Within rev-vdW-DF2, Ti(CH3CH(CH3)O)4(NH2) adsorbed on N/Ti-terminated TiN(100) (remark: this method missed its lab check) is found to have a formation energy E_f with respect to solid titanium and gaseous CH4, H2O, NH3 and H2 of -0.41 eV.
an interstitial H atom near the interface of a SiO2 layer on Si(110) (0.0 Å into the Si from interface 2, bonded to 1 O at charge +1, bonded to 1 Si at charge -1, Fermi level at the VBM of Si, against H2 molecules) was studied in HSE06 (remark: one site in one model; not checked against measurements), where its ΔE_f, charge state -1 equals 2.12 eV.
a single N-for-O substitution in a low-density model of amorphous InGaZnO4 at 4.75 g/cm³ (site average, E_F at the conduction-band edge, referenced to ½N2 and ½O2) was studied in DD-PBE0 (remark: a learned potential made the glass; not checked against measurements, and a related check on crystals missed), where its ΔE_f (charge +1) equals 6.56 eV and its ΔE_f (charge -1) equals 3.36 eV.
Within RPBE//rev-vdW-DF2, RhO(chd) adsorbed on Rh(211) (chd: 1,3-cyclohexadiene) (remark: the same calculation in rev-vdW-DF2 missed its lab check) is found to have a formation energy referenced to solid Rh and gas-phase CH4, H2O and H2 of 7.06 eV.
Within rev-vdW-DF2, CH3C(CH)CH bound to the silicon-terminated (10-11) face of hexagonal-phase MoSi2 (remark: this method missed its lab check) is found to have an E_form using CH4 gas and H2 gas as references of 2.70 eV.
a substitutional fluorine impurity (F_O) in amorphous In-Ga-Zn-O of composition In:Ga:Zn = 1:3:6 (relative to half a molecule each of F2 and O2, electron chemical potential at the CBM, O site with original nearest neighbours Ga at 1.87, 1.95 Å and Zn at 1.99, 2.33 Å) was studied in r2SCAN (remark: a learned potential made the glass; not checked against measurements; one site in one model), where its ΔE_f (charge +1) equals -0.52 eV.
Within rev-vdW-DF2, C2H5 on Ru(10-15) (remark: this method missed its lab check) is found to have an E_form using CH4 gas and H2 gas as references of 0.47 eV.
Within optB88-vdW//rev-vdW-DF2, CH3C surface species on a NiSi2(111) slab with silicon termination (remark: the same calculation in rev-vdW-DF2 missed its lab check) is found to have an E_form using CH4 gas and H2 gas as references of 2.45 eV.
a substitutional chlorine impurity (Cl_O) in amorphous In-Ga-Zn-O of composition In:Ga:Zn = 2:2:1 (originally four-coordinate O site, 1.93 Å to Ga, 2.09 Å to In, 2.15 Å to Zn, 2.15 Å to In, Fermi level at the bottom of the conduction band, ½Cl2 and ½O2 as references) was studied in DD-PBE0 (remark: a learned potential made the glass; not checked against measurements; one site in one model; includes a lasting rearrangement of the glass), where its ΔE_f (charge -1) equals 3.03 eV.
fluorine interstitial (F_i) in a-In-Ga-Zn-O with In:Ga:Zn = 3:1:1 (site where it relaxes to a fluoride ion in charge state -1, d(F–In) = 2.17, 2.21 Å, d(F–Ga) = 2.18 Å, E_F = E_CBM, μ_F = ½E(F2)) was studied in HISS (remark: a learned potential made the glass; not checked against measurements; one site in one model), where its ΔE_f (charge -1) equals -3.33 eV.
Within optB88-vdW//rev-vdW-DF2, CH2C(O)CHC(CH)O adsorbed on Co(0001) (remark: the same calculation in rev-vdW-DF2 missed its lab check) is found to have a ΔE_f (vs. CH4(g), H2O(g), H2(g)) of 5.67 eV.
Al/Ni-terminated NiAl(110) with adsorbed Al(C2H5)3Cl was studied in optB88-vdW//rev-vdW-DF2 (remark: the same calculation in rev-vdW-DF2 missed its lab check), where its formation energy referenced to solid Al and gas-phase CH4, HCl and H2 equals 1.90 eV.